First-principles data

compound	symmetry	case	theory	result
C12H8Br2CoN4	Pnnm	-	r2SCAN+rVV10	electron effective mass me* along the a direction 9.7 mₑ; electron m* (∥ c) 23 mₑ
SrPd2In3	C2/m	-	r2SCAN meta-GGA	mean atomic volume 23.3 Å³/atom
Sr2AuIn5	Cmcm	-	r2SCAN meta-GGA	bare conduction-electron plasma energy Ep 3.32 eV; minimum unscreened plasma energy over polarizations 2.78 eV; energy of the lowest plasmon mode 10.56 eV; plasmonic FOM (−Re ε/Im ε) at 633 nm 0.27; percentage of solar radiation absorbed by an opaque slab 37 %; luminous transmittance of a 10 nm thick film 20 %
LaAg2O4	I4_1/a	-	HSE06 hybrid DFT	calculated minimum vertical gap between the valence and conduction bands 1.70 eV
Tm2Te5O13	P-1	-	r2SCAN+rVV10 shifted to the HSE06 gap	index of refraction at 589 nm for light polarized 41° from the c-axis 2.12; refractive index n at 22° from [010] (λ = 589 nm) 2.15; refractive index for 589 nm light polarised at an angle of 38° to the a-axis 2.19
Tl2Dy2NpS6	C2/m	-	r2SCAN+rVV10	absolute local spin moment on Np with SOC included and 4f moments omitted 2.80 Bohr magnetons
Cs4Sn3Br10	I4/mmm	-	r2SCAN+rVV10	heat of formation -1.43 eV/atom
LiVTe2	C2/m	-	r2SCAN meta-GGA	bare conduction-electron plasma energy Ep 1.76 eV; minimum unscreened plasma energy over polarizations 0.99 eV; energy of the lowest plasmon mode 16.89 eV; percentage of solar radiation absorbed by an opaque slab 67 %; luminous transmittance of a 10 nm thick film 46 %; hyperbolic bandwidth 0.00 eV
Ca4Cu3Zn2As5	P6_3/mmc	-	r2SCAN meta-GGA	mh* (ab plane) 0.17 mₑ; mh* (∥ c) 4.1 mₑ
LaPtCuGa2	P4/nmm	-	r2SCAN meta-GGA	ρλ along the worst axis 26.0 ×10⁻¹⁶ Ω m²
IrZn2	P4/mmm	-	r2SCAN meta-GGA	Ir 5d orbital occupancy per atom 8.6; barycentre of the filled part of the Ir 5d band referenced to the Fermi energy -2.57 eV; Zn 3d orbital occupancy per atom 10; barycentre of the filled part of the Zn 3d band referenced to the Fermi energy -7.02 eV
Cu2AsBr5	P1	-	r2SCAN+rVV10	splitting of the top two valence bands 0.08 eV
CsSrP	P4/nmm	-	r2SCAN+rVV10	energy above the hull (EAH) 0.0 meV per atom; atomization energy per atom 3.02 eV/atom; D_calc 3.65 g/cm³
CuGaCrO4	P4_122	-	r2SCAN+U	effective mass of electrons in the (001) plane 6.0 mₑ; electron m* (∥ c) 4.8 mₑ
Sc6Zn5Sn	Cmmm	119Sn Mössbauer spectrum	r2SCAN meta-GGA	Sn isomer shift δ (vs. CaSnO3 or SnO2) 1.80 mm/s; quadrupole splitting ΔEQ of Sn 0.15 mm/s; EFG Vzz (Sn) -1.77 ×10²¹ V/m²; quadrupole asymmetry parameter for tin 0.09
LaCuZn11	C2/m	-	r2SCAN meta-GGA	interband part of Im ε(ω) at a photon energy of 3 eV 12; interband part of Im ε(ω) at a photon energy of 5 eV 5.8
TiP-type HfAs	-	-	r2SCAN meta-GGA	reflectance trough wavelength 410 nm; dip reflectance 36 %
SrPb3F8	I4/mmm	-	r2SCAN meta-GGA	mean atomic volume 17.0 Å³/atom
ordered Cs0.5Rb0.5ReO4	R-3m	-	r2SCAN meta-GGA	electron DOS effective mass 10 mₑ; conduction-band effective DOS at 300 K 8.3e+20 per cm³; energy offset of the second conduction band from the first 0.00 eV; hole effective mass 6.3 mₑ; density of states effective mass of holes 12 mₑ; Nv at 300 K 1e+21 per cm³
Sr2Cu3GaSn4	P-4m2	-	r2SCAN meta-GGA	Cu 3d orbital occupancy per atom 9.8; barycentre of the filled part of the Cu 3d band referenced to the Fermi energy -3.15 eV; Ga 4s orbital occupancy per atom 1.2; barycentre of the filled part of the Ga 4s band referenced to the Fermi energy -6.84 eV; Ga 4p orbital occupancy per atom 2.3; barycentre of the filled part of the Ga 4p band referenced to the Fermi energy -3.83 eV
CaMoO3	P2_1/c	-	HSE06 hybrid DFT	calculated minimum vertical gap between the valence and conduction bands 1.38 eV
Ca8Ru3N8	C2/m	-	r2SCAN meta-GGA	max. atomic-sphere spin moment ms 0.38 Bohr magnetons
Ag3VTe4	Pmn2_1	-	r2SCAN+rVV10	electron DOS effective mass 4.3 mₑ; conduction-band effective DOS at 300 K 2.3e+20 per cm³; energy offset of the second conduction band from the first 0.00 eV; hole effective mass 0.46 mₑ; density of states effective mass of holes 0.47 mₑ; Nv at 300 K 8.1e+18 per cm³
C15H19NO2S	P-1	-	r2SCAN+rVV10	splitting of the top two valence bands 0.04 eV
La2MnGa10	I4/mmm	-	r2SCAN meta-GGA	La magnetic moment -0.06 Bohr magnetons; Mn magnetic moment 3.09 Bohr magnetons
V4AlGeC2	P-6m2	-	r2SCAN meta-GGA	nearest-neighbour V–C distance 2.01 Å; nearest-neighbour V–Ge distance 2.60 Å; nearest-neighbour V–Al distance 2.73 Å
Li8Bi2PdO10	C2/m	-	r2SCAN meta-GGA	band gap pressure coefficient 40.9 meV/GPa; calculated V(dE_g/dV) -3.32 eV; calculated aV (lowest direct gap) -3.76 eV; inverse volume compressibility 81.1 GPa
NbCoGa2	P4/mmm	-	r2SCAN meta-GGA	calculated VBM–CBM gap 0.00 eV
YFeCo2	R-3m	-	r2SCAN meta-GGA	PDOS(EF) of yttrium 4d orbitals per eV per atom of Y 0.38; PDOS(EF) of iron 3d orbitals per eV per atom of Fe 0.35; PDOS(EF) of cobalt 3d orbitals per eV per atom of Co 0.71
Cu3RhF8	C222	-	HSE06 hybrid DFT	calculated single-spin-channel band gap 4.30 eV
MoSi2-type FeAl2	I4/mmm	-	r2SCAN meta-GGA	EFG Vzz (Fe) -3.11 ×10²¹ V/m²; quadrupole asymmetry parameter for iron 0.04; EFG Vzz (Al) -0.55 ×10²¹ V/m²; quadrupole asymmetry parameter for aluminum 0.13; absolute value of the nuclear quadrupole coupling constant of aluminum 1.93 MHz; highest NQR transition frequency for Al 0.579 MHz
ordered BaZr0.75Ti0.25O3	P4/mmm	-	r2SCAN meta-GGA	shear modulus G 104 GPa; modulus of elasticity 258 GPa; Poisson's coefficient ν 0.24; D_calc 6.14 g/cm³; inverse volume compressibility 166 GPa; universal anisotropy index A^U 0.03